Computed values

crystal	space group	theory	energy of formation [eV/atom]
hexagonal TaMoSe2Te2	#187	LDA	-0.41